Computed values

Compound & System & Theory & Remark & Result \\
\hline
P-doped SnO2 (P42/mnm, 6.25% of Sn sites substituted, 1.7×10²¹ cm⁻³) & neutral dopants on a regular lattice, r2SCAN cell of the dopant-free crystal, SOC off & LAK on r²SCAN geometries & not checked against measurements & shift caused by doping in the lowest of the levels split from the top of the valence band -0.352 eV; spectral weight carried by the lowest component of the split valence band maximum 8 %; shift of the second-lowest VBM sublevel (doped − undoped) 0.147 eV; Bloch spectral weight of the second level of the split VBM in order of increasing energy 86 % \\
Te-doped 3C-SiC (F-43m) with 3.7% of the C sites substituted (1.8×10²¹ cm⁻³) & neutral dopants on a regular lattice, r2SCAN cell of the dopant-free crystal, SOC off & r²SCAN & not checked against measurements; its carriers just fill a band of the ordered array, and might be free in a random alloy & shift caused by doping in the lowest of the levels split from the top of the valence band -0.460 eV; spectral weight carried by the lowest component of the split valence band maximum 26 %; shift of the second-lowest VBM sublevel (doped − undoped) 0.187 eV; Bloch spectral weight of the second level of the split VBM in order of increasing energy 70 % \\
Ge-doped 3C-SiC (F-43m) with 3.12% of the C sites substituted (1.5×10²¹ cm⁻³) & neutral dopants on a regular lattice, r2SCAN cell of the dopant-free crystal, SOC off & TASK on r²SCAN geometries & not checked against measurements; the valence band edge is ill-defined & shift caused by doping in the lowest of the levels split from the top of the valence band -0.429 eV; spectral weight carried by the lowest component of the split valence band maximum 48 %; shift of the second-lowest VBM sublevel (doped − undoped) 0.533 eV; Bloch spectral weight of the second level of the split VBM in order of increasing energy 50 % \\
ZnO (hexagonal, P63mc) with 6.25% Sc occupancy on the Zn site (2.6×10²¹ cm⁻³) & neutral dopants on a regular lattice, r2SCAN cell of the dopant-free crystal, SOC off & LAK on r²SCAN geometries & not checked against measurements & shift caused by doping in the lowest of the levels split from the top of the valence band -0.601 eV; spectral weight carried by the lowest component of the split valence band maximum 9 %; shift of the second-lowest VBM sublevel (doped − undoped) -0.015 eV; Bloch spectral weight of the second level of the split VBM in order of increasing energy 75 % \\
InP (F-43m) with C on 3.12% of the In sites (6.1×10²⁰ cm⁻³) & periodic array of neutral dopants, at the undoped r2SCAN+rVV10 lattice, site symmetry 3m, no spin-orbit coupling & r²SCAN & not checked against measurements; another form is close in energy, and other methods may prefer it & ΔE_VBM (doped − undoped, lowest sublevel, maj. spin) -0.171 eV; spectral weight carried by the lowest level split from the top of the valence band, for majority spin 8 %; shift of the second-lowest majority-spin VBM-derived level upon doping -0.031 eV; spectral weight of the second-lowest VBM-derived level (majority spin) 60 %; shift on doping of the third-lowest level into which the valence band edge splits (majority spin) 0.364 eV; spectral weight of the third-lowest level into which the valence band edge splits (majority spin) 21 % \\
H-doped β-Ga2O3 (C2/m, 2.78% of O sites substituted, 1.6×10²¹ cm⁻³) & ordered neutral dopants, 3 Ga neighbors (1 tetrahedral), undoped-host lattice (r2SCAN), site sym. m, w/o SOC & TASK on r²SCAN geometries & not checked against measurements; another form is close in energy, and other methods may prefer it & shift caused by doping in the lowest of the levels split from the top of the valence band -0.083 eV; spectral weight carried by the lowest component of the split valence band maximum 23 %; shift of the second-lowest VBM sublevel (doped − undoped) -0.030 eV; Bloch spectral weight of the second level of the split VBM in order of increasing energy 65 % \\
SiC (polytype 4H, P63mc) with 7.6×10²⁰ cm⁻³ of Sn impurities at 1.56% occupancy of the C sublattice & neutral impurity under periodic boundary conditions, hexagonal-layer site surrounded by 4 Si, site-symmetry group 3m, cell held at the undoped r2SCAN lattice, without spin-orbit coupling & r²SCAN & not checked against measurements; another form is close in energy, and other methods may prefer it & shift caused by doping in the lowest of the levels split from the top of the valence band -0.142 eV; spectral weight carried by the lowest component of the split valence band maximum 80 %; shift of the second-lowest VBM sublevel (doped − undoped) 0.960 eV; Bloch spectral weight of the second level of the split VBM in order of increasing energy 16 % \\
2H-MoTe2:P (P63/mmc, 6.25% Te-site substitution, [P] = 1.6×10²¹ cm⁻³) & layered bulk crystal, periodic neutral dopants, pristine r2SCAN+rVV10 cell, no SOC & HSE06 on r²SCAN+rVV10 geometries & not checked against measurements; its carriers are neither clearly free nor bound; the valence band edge is ill-defined & shift caused by doping in the lowest of the levels split from the top of the valence band -0.361 eV; spectral weight carried by the lowest component of the split valence band maximum 49 %; shift of the second-lowest VBM sublevel (doped − undoped) 0.814 eV; Bloch spectral weight of the second level of the split VBM in order of increasing energy 45 % \\
As-doped 3C-SiC (F-43m) with 6.25% of the C sites substituted (3.0×10²¹ cm⁻³) & neutral dopants on a regular lattice, r2SCAN cell of the dopant-free crystal, SOC off & TASK on r²SCAN geometries & not checked against measurements & shift caused by doping in the lowest of the levels split from the top of the valence band -0.990 eV; spectral weight carried by the lowest component of the split valence band maximum 13 %; shift of the second-lowest VBM sublevel (doped − undoped) 0.153 eV; Bloch spectral weight of the second level of the split VBM in order of increasing energy 84 % \\
hexagonal ZnO (P63mc) in which Si substitutes for 1.39% of the Zn (dopant concentration 5.9×10²⁰ cm⁻³) & neutral dopants on a regular lattice, r2SCAN cell of the dopant-free crystal, SOC off & TASK on r²SCAN geometries & not checked against measurements & shift caused by doping in the lowest of the levels split from the top of the valence band -0.315 eV; spectral weight carried by the lowest component of the split valence band maximum 17 %; shift of the second-lowest VBM sublevel (doped − undoped) 0.062 eV; Bloch spectral weight of the second level of the split VBM in order of increasing energy 73 % \\
hexagonal GaN (P63mc) in which Si substitutes for 1.39% of the N (dopant concentration 6.1×10²⁰ cm⁻³) & neutral dopants on a regular lattice, r2SCAN cell of the dopant-free crystal, SOC off & r²SCAN & not checked against measurements; the valence band edge is ill-defined & ΔE_VBM (doped − undoped, lowest sublevel, maj. spin) -0.069 eV; spectral weight carried by the lowest level split from the top of the valence band, for majority spin 74 %; shift of the second-lowest majority-spin VBM-derived level upon doping 0.653 eV; spectral weight of the second-lowest VBM-derived level (majority spin) 17 % \\
Se-doped β-Ga2O3 (C2/m, 2.78% of O sites substituted, 1.6×10²¹ cm⁻³) & periodic array of neutral dopants, site beside 3 Ga (1 of them tetrahedral), at the undoped r2SCAN lattice, no spin-orbit coupling & r²SCAN & not checked against measurements & shift caused by doping in the lowest of the levels split from the top of the valence band -0.132 eV; spectral weight carried by the lowest component of the split valence band maximum 59 %; shift of the second-lowest VBM sublevel (doped − undoped) -0.074 eV; Bloch spectral weight of the second level of the split VBM in order of increasing energy 11 %; shift on doping of the third-lowest level into which the valence band edge splits 0.777 eV; spectral weight of the third-lowest level into which the valence band edge splits 15 % \\
hexagonal ZnO (P63mc) in which Hf substitutes for 1.39% of the Zn (dopant concentration 5.9×10²⁰ cm⁻³) & neutral dopants on a regular lattice, r2SCAN cell of the dopant-free crystal, SOC off & LAK on r²SCAN geometries & not checked against measurements & shift caused by doping in the lowest of the levels split from the top of the valence band -0.299 eV; spectral weight carried by the lowest component of the split valence band maximum 17 %; shift of the second-lowest VBM sublevel (doped − undoped) 0.057 eV; Bloch spectral weight of the second level of the split VBM in order of increasing energy 74 % \\
rhombohedral InGaZnO4 (R3m) with Lu substituting for 25% of the Zn (3.1×10²¹ dopants per cm³) & layered Ga/Zn ordering, periodically repeated neutral impurities, r2SCAN lattice of the pure host crystal, spin-orbit coupling not included & HSE06 on r²SCAN geometries & not checked against measurements; the valence band edge is ill-defined & shift caused by doping in the lowest of the levels split from the top of the valence band -0.904 eV; spectral weight carried by the lowest component of the split valence band maximum 26 %; shift of the second-lowest VBM sublevel (doped − undoped) -0.735 eV; Bloch spectral weight of the second level of the split VBM in order of increasing energy 14 %; shift on doping of the third-lowest level into which the valence band edge splits -0.359 eV; spectral weight of the third-lowest level into which the valence band edge splits 28 % \\
hexagonal GaN (P63mc) in which Cd substitutes for 2.08% of the Ga (dopant concentration 9.2×10²⁰ cm⁻³) & neutral dopants on a regular lattice, r2SCAN cell of the dopant-free crystal, SOC off & r²SCAN & not checked against measurements & doping-induced energy shift of the lowest VBM sublevel, minority spin -0.269 eV; minority-spin spectral weight carried by the lowest level arising from the splitting of the valence band maximum (VBM) 22 %; energy shift on doping of the second-lowest component of the split valence band maximum in the minority-spin channel 0.149 eV; spectral weight of the second-lowest-energy component of the split valence band maximum in the minority-spin channel 74 % \\
Ce-doped β-Ga2O3 (C2/m, 8.33% of Ga sites substituted, 3.2×10²¹ cm⁻³) & uncharged dopants in a regular array, each next to 6 oxygen atoms, r2SCAN lattice as before doping, SOC ignored & r²SCAN & not checked against measurements; dopant states pin the Fermi level, so the carrier count is an estimate & doping-induced energy shift of the lowest VBM sublevel, minority spin -0.115 eV; minority-spin spectral weight carried by the lowest level arising from the splitting of the valence band maximum (VBM) 24 %; energy shift on doping of the second-lowest component of the split valence band maximum in the minority-spin channel -0.066 eV; spectral weight of the second-lowest-energy component of the split valence band maximum in the minority-spin channel 55 % \\